Formula & Symmetry & Method & Energy of formation [eV/atom] \\
\hline
NpAm2N4 & Pbam & r2SCAN & -1.3 \\
CsThS2F & P21/m & r2SCAN+rVV10 & -2.6 \\
Cs2FeCl5 & P2_1/c & r2SCAN+U+rVV10 & -1.7 \\
Zr3NbN4 & R-3m & r2SCAN & -1.7 \\
K2GeSe2S & P-1 & r2SCAN+rVV10 & -1.0 \\
Tl3Hg2ZnF9 & P-3m1 & r2SCAN & -1.9 \\
Rb2AgBrCl3 & Amm2 & r2SCAN+rVV10 & -1.5 \\
GdCrOS2 & C2/m & r2SCAN & -2.2 \\
KPuN2 & R-3m & r2SCAN & -0.9 \\
K3TmSi2O7 & P6_3/mcm & r2SCAN & -3.0 \\
V3W6Mo & P-1 & r2SCAN & -0.1 \\
Pd3Pt3Ag2 & C2/m & r2SCAN & 0.0 \\
CaMgAg4 & P6/mmm & r2SCAN & -0.1 \\
HfTiAg & P4/nmm & r2SCAN & 0.0 \\
Mg8Zn2Ga3 & Cmmm & r2SCAN & 0.0 \\
Ni2GaGe & P2_1 & r2SCAN & -0.3 \\
Y5Zn2 & C2/c & r2SCAN & -0.2 \\
ScVPd14 & P4/mmm & r2SCAN & -0.3 \\
CaAg5Sn2 & Immm & r2SCAN & -0.1 \\
Ca2Cu4Ga3Si & P-4m2 & r2SCAN & -0.3 \\
Ba3Ag2P4 & C2/m & r2SCAN+rVV10 & -0.8 \\
Sc4Pt2Cu & R-3m & r2SCAN & -0.9 \\
C9H6FNO3S & P-1 & r2SCAN+rVV10 & -0.2 \\
SrNiF6 & R-3 & r2SCAN+U & -2.6 \\
TaV2Te6 & C2/m & r2SCAN+rVV10 & -0.4 \\
AuGa2Cl8 & C2/m & r2SCAN+rVV10 & -1.1 \\
Ti2Nb10InSn3 & Pmmm & r2SCAN & -0.2 \\
Cs2Zr7CI18 & R-3 & r2SCAN+rVV10 & -1.2 \\
Rb2Zr(PO4)2 & P-3 & r2SCAN & -2.8 \\
MgMnP & P4/nmm & r2SCAN & -0.6 \\
CsAgB2Br8 & P-3 & r2SCAN+rVV10 & -0.8 \\
Li2ZnGeBr6 & P1 & r2SCAN+rVV10 & -1.1 \\